Computed values

Q: What does r²SCAN give for the (101) surface of AgBiF4 [P4/mmm] (9.8 Å film)?
A: The IP is 6.3 eV.